r2SCAN+U+rVV10 predicts that CsTiSnCl6 (space group C2) has a total magnetic moment per atom of 0.11 μ_B/atom.